Q: What does PBEsol ΔSCF on r2SCAN+rVV10 geometries give for a surface Co atom (bonded to 7 Si, and to W of the adsorbate; 0.2 Å below the adsorbate-free surface's top heavy atom) beside reacted WF6 (split into F5W (on Co and Si) and F (on Si)) on Si-terminated bare CoSi2(111) surface (outermost trilayer Si-Co-Si) (coverage 0.91 per nm²) (remark: its lab check passed, but had no case like this; its calibration, in a metal, may not carry over; other products may be lower)?
A: The Co 2p3/2 core-level binding energy (CLBE, Fermi-level reference, aligned to one measured peak) is 779.27 eV.

Q: What does optB88-vdW//rev-vdW-DF2 give for the reaction Ni(acac)2(g) + 4 SiH3Cl(g) → NiSi2(s) + 2 SiCl2(g) + 3 C2H2(g) + 4 CO(g) + 10 H2(g) (acac: acetylacetonate) (remark: this method missed its lab check, putting depositions too far uphill)?
A: The electronic energy change of the reaction, ΔE is 14.56 eV, the Gibbs free energy change at 200 °C for gaseous reactants and products each at 1 bar is 3.65 eV, the Gibbs free energy change at 300 °C for gaseous reactants and products each at 1 bar is 1.73 eV and the Gibbs free energy change at 400 °C for gaseous reactants and products each at 1 bar is -0.21 eV.

Task: estimate the RPBE ΔSCF on r2SCAN+rVV10 geometries result for an S atom (bonded to H and C, and to Ni of the surface) of intact adsorbed MeSH on bare (110) face of NiAl (coverage 1.08 per nm²) (remark: not checked against measurements).
Answer: core-level S 2p3/2 binding-energy shift (relative to S bonded to H and C in gaseous MeSH, after adding the adsorbate-free surface's work function) -1.07 eV

Q: What does DFT-HSE06 give for Sb on In's site beside a vacancy of Se in free-standing monolayer InSe (remark: such sites, shapes and spins missed their lab check)?
A: The μ_spin, net, at charge +2 is 0.0 μ_B, the nearest-neighbor distance of the Sb atom (to Se) in the +2 charge state is 2.59 angstrom, the Sb Bader charge, charge state +2 is 0.40 e, the μ_spin, net, at charge +1 is 1 μ_B, the nearest-neighbor distance of the Sb atom (to Se) in the +1 charge state is 2.60 angstrom and the Sb Bader charge, charge state +1 is 0.42 e.

Q: What does PBEsol on HSE06 geometries give for the Mg_Si–O_N center in beta-silicon nitride (charge 0, spin 1/2, on the N site with 3 Si at a mean 1.74 Å, about C1 symmetry, nucleus: Si with 4 N at 1.72 to 1.74 Å, 1.74 Å from the atom with the most spin, the higher in isotropic coupling's size of 2 such)?
A: The Voronoi atomic spin population ρ is 0.003 electrons.

Q: What does DD-PBE0 on HSE06 geometries give for the Cu_Zn–Va_O center in wurtzite zinc oxide [No. 186] (charge +2, spin 1/2, about Cs symmetry, nucleus: Zn with 4 O at 1.94 to 2.02 Å, 2.89 Å from the atom with the most spin, mean of 2 alike) (remark: the isotropic part lacks core polarization)?
A: The isotropic hyperfine coupling constant of ⁶⁷Zn is -1.33 MHz and the axial component (A∥ − A_iso)/2 of the ⁶⁷Zn hyperfine tensor is -0.17 MHz.

Task: estimate the ωB97M-V//ωB97X-D3(BJ) result for removal of one neutral NH2 fragment from the free Sn(NH2)3⁻ ion to leave Sn(NH2)2⁻ (remark: not checked against measurements).
Answer: energy change on dissociation at 0 K 3.16 eV

Q: What does PBE0-D3(BJ)//ωB97X-D3(BJ) give for the gas-phase dissociative ionization e⁻ + Mo(NtBu)2Me → Mo(NtBu)2⁺ + CH3 + 2 e⁻ (remark: not checked against measurements)?
A: The 0 K thermochemical threshold energy is 9.05 eV.

Q: What does scalar-relativistic CCSD(T) give for an isolated pair of neutral Rh and Hg atoms (lowest electronic state found, relative to the separate atoms) (remark: not checked against measurements)?
A: The interaction energy at a separation of 1.5 Å is 34.27 eV, the interaction energy at a separation of 1.6 Å is 22.24 eV, the interaction energy at a separation of 1.8 Å is 8.946 eV, the interaction energy at a separation of 2 Å is 3.122 eV, the interaction energy at a separation of 2.2 Å is 0.615 eV and the interaction energy at a separation of 2.4 Å is -0.230 eV.

Q: What does r2SCAN+rVV10 give for a free-standing (-111) film of 5 cation layers cut from monoclinic (P21/c) HfO2 (at -3% biaxial strain, bare) (remark: the same calculation in HSE06 missed its lab check; the k-mesh can miss a band edge)?
A: The depth of the bulk valence band maximum below the average of the two surface vacuum levels is 7.65 eV.

Q: What does HSE06 on r2SCAN geometries give for an In atom (neighbours O at 2.07, 2.12, 2.14 and 2.16 Å; nearest metal Zn at 2.96 Å; 2.42 Å from the defect) at an O vacancy (charge +1; the missing O was bonded to 1 In, 1 Ga and 2 Zn; nearest metals Ga at 1.7 Å, In at 2.4 Å, Zn at 2.4 Å, Zn at 2.9 Å and Zn at 3.4 Å) in amorphous phase of InGaZnO4 (270 K/ps quench) (remark: a learned potential made the glass; the structure isn't a minimum in HSE06; this form is never the stable one in HSE06)?
A: The s-projected atomic spin population (PAW sphere) is 0.012 electrons, the p-electron spin moment of the atom within its PAW sphere is 0.013 electrons and the atomic d spin population ρ_d within the PAW radius is 0.007 electrons.

Q: What does r2SCAN + T-matrix and Boltzmann transport give for Si_i in carbon [No. 227] (neutral, 2 unpaired electrons, 1e20 defects/cm³) (remark: this method missed its lab check; leaves out scattering by the defect's spin or reorientation)?
A: The suppression of the phonon thermal conductivity at room temperature is 77 % and the excess thermal resistivity at room temperature is 1.5 m K/kW.

Task: estimate the r2SCAN-D4//ωB97X-D3(BJ) result for the gas-phase protolysis Ga(CH3)3 + HCOOH → Ga(HCOO)(CH3)2 + CH4.
Answer: ΔH_rxn at 298 K -164.0 kJ/mol

Task: estimate the optB88-vdW//rev-vdW-DF2 result for CuH [P63mc] (remark: not checked against measurements).
Answer: Gibbs formation energy at 200 °C under 1 bar H2, from solid Cu, harmonic phonons 0.277 eV per atom, Gibbs formation energy at 300 °C under 1 bar H2, from solid Cu, harmonic phonons 0.304 eV per atom and Gibbs formation energy at 400 °C under 1 bar H2, from solid Cu, harmonic phonons 0.331 eV per atom

Q: What does a collision-limit estimate on ωB97M-V//PBE0-D3(BJ) with Lindemann falloff give for the gas-phase reaction Al(N(CH3)2)2Cl → Al(N(CH3)2)2 + Cl (remark: not checked against measurements)?
A: The log10 of the upper-bound rate coefficient in s⁻¹ (300 °C, 100 Pa N2 buffer gas) is -30.5.

Q: What does DFT-r2SCAN give for wurtzite AlN with 8.33% In and 8.33% Y on the cation sublattice (stress-free, one quasi-random Al40In4Y4N48 cell) (remark: the same calculation in r2SCAN+rVV10 missed its lab check)?
A: The ion-clamped dielectric constant perpendicular to c is 4.65 and the ε_∞,∥ is 4.81.

Q: What does r2SCAN ΔSCF on r2SCAN+rVV10 geometries give for a C atom (in C6H6N; bonded to N and 2 C, and to Y of the surface) of the adsorbed product of the step OH* + aniline → NHPh* + H2O on hydroxylated cubic bixbyite Y2O3(111) (3.1 bridging OH/nm²) (coverage 0.52 per nm²) (remark: not checked against measurements; the product may have lower forms)?
A: The C 1s core-electron binding energy shift (ΔCEBE) relative to C bonded to N and 2 C in an isolated aniline molecule is -1.43 eV, the initial-state part of the C 1s shift (relative to C bonded to N and 2 C in gaseous aniline) is -0.21 eV and the final-state (screening) part of the C 1s shift (relative to C bonded to N and 2 C in gaseous aniline) is -1.22 eV.

Q: What does rev-vdW-DF2 give for an adlayer of CO on Al-terminated γ-TiAl(110) (1.37 nm² cell)?
A: The WF at 17.5 per nm² is 5.09 eV and the mean Bader partial charge summed over each adsorbate, at 17.5 adsorbates per square nanometer is -0.69 e.

Q: What does DLPNO-CCSD(T)/CBS//B3LYP-D4 plus ωB97M-V/SMD solvation give for the aqueous reaction Br2 + Si(OH)(SiH3)3 → SiBr(OH)(SiH3)2 + SiH3Br (undissociated molecules at 1 mol/L in pure water, no explicit solvent) (remark: checked against only a few measurements)?
A: The G(products) − G(reactants) at 25 °C is -289.1 kJ/mol.

Task: estimate the r2SCAN+rVV10//rev-vdW-DF2 result for the splitting of surface-bound CHNH into surface-bound HCN and one hydrogen adatom on the (001) face of beta-Mo2N terminated by molybdenum and nitrogen (remark: not checked against measurements).
Answer: Δ_rE for separately adsorbed species 0.04 eV

Q: What does DFT-r2SCAN give for the Si_Hf–O_i center in HZO [No. 7] (polar orthorhombic phase, Hf and Zr in alternate (001) planes, charge +2, on the O site with 2 Hf at 2.13 to 2.25 Å and 2 Zr at 2.13 to 2.26 Å) (remark: such values missed their lab check)?
A: The initial-state O 1s core-level binding energy shift relative to the pristine crystal for an atom 3.0 Å from the defect center is 0.80 eV, the O 1s XPS BE shift vs. pristine bulk in the initial-state approximation (single atom 3.1 Å from the defect centre, 4th highest in value of 4 environments at this distance) is 0.18 eV, the initial-state chemical shift of the oxygen 1s binding energy, referenced to the perfect host, for the atom with the 3rd highest value among 4 distinct kinds located 3.1 Å from the centre of the defect is 0.34 eV, the O 1s BE shift vs. defect-free bulk in the initial-state approximation (single atom 3.1 Å from the defect centre, 2nd highest in value of 4 environments at this distance) is 0.94 eV, the initial-state O 1s core-level binding-energy shift relative to the perfect crystal (single atom 3.1 Å from the defect center, highest value among 4 inequivalent sites at that distance) is 3.06 eV and the initial-state O 1s core-level binding energy shift relative to the pristine crystal for an atom 4.6 Å from the defect center is 0.33 eV.

Q: What does RPBE-D3//r2SCAN+rVV10 give for H2 adsorbed on the hydroxylated (0001) surface of α-Al2O3, with 15.3 bridging OH groups per nm² (coverage 0.73 per nm², intact) (remark: not checked against measurements)?
A: The E_ad (negative values indicate attraction to the surface) is -0.12 eV.

Task: estimate the r2SCAN ΔSCF on r2SCAN+rVV10 geometries result for a C atom (bonded to 3 H and N; one of 6 alike) of intact adsorbed HfCp(NMe2)3 on bare RuAl(110) (coverage 1.00 per nm²) (remark: not checked against measurements; partly dissociated, with a bond stretched by over 18%; at best metastable, as a reacted form is lower).
Answer: C 1s core-level shift relative to C bonded to 3 H and N in gas-phase HfCp(NMe2)3, with the work function of the adsorbate-free surface added -0.53 eV, initial-state part of the C 1s shift (relative to C bonded to 3 H and N in gaseous HfCp(NMe2)3, after adding the adsorbate-free surface's work function) 1.56 eV and final-state (screening) part of the C 1s shift (relative to C bonded to 3 H and N in gaseous HfCp(NMe2)3, after adding the adsorbate-free surface's work function) -2.09 eV

Q: What does r2SCAN + Boltzmann transport with a constant relaxation time give for Zr5Pb3Si [P63/mcm] (r2SCAN structure) (remark: this method missed its lab check on Hall coefficients for a constant mean free path; the mean Hall coefficient's sign depends on the scattering that is assumed)?
A: The initial slope dρ_H/dB of the ordinary Hall resistivity for B ∥ a at 295 K (negative if electron-like) is -1.97 ×10⁻¹⁰ m³/C, the low-field ordinary Hall coefficient R_H at 295 K for B ∥ c is 1.83 ×10⁻¹⁰ m³/C and the directionally averaged low-field Hall coefficient R_0 at T = 295 K is -0.704 ×10⁻¹⁰ m³/C.